{"compound": "a-Ge₀.₃Te₀.₂₂Se₀.₄₈", "method": "r2SCAN+rVV10", "remark": "a learned potential made the glass; this method failed its lab check; its conductivities tend to be low", "Allen–Feldman thermal conductivity κAF at T = 100 K [W/m·K]": 0.120, "Allen–Feldman thermal conductivity κAF at T = 150 K [W/m·K]": 0.126, "Allen–Feldman thermal conductivity κAF at T = 200 K [W/m·K]": 0.129, "Allen–Feldman thermal conductivity κAF at T = 250 K [W/m·K]": 0.131, "Allen–Feldman thermal conductivity κAF at T = 400 K [W/m·K]": 0.133, "Allen–Feldman thermal conductivity κAF at T = 500 K [W/m·K]": 0.133}
{"compound": "a-Si₀.₆₂Ge₀.₂₄B₀.₁₄O₁.₉₃", "method": "r2SCAN+rVV10", "remark": "a learned potential made the glass", "density ρ [g/cm3]": 2.56}